{"compound": "cubic Li3SbSe4", "space_group": "P-43m", "method": "QSGW with the vertex", "E_g (QSGW with vertex corrections) [eV]": 3.90, "minimum direct band gap from QSGW with vertex corrections [eV]": 3.99}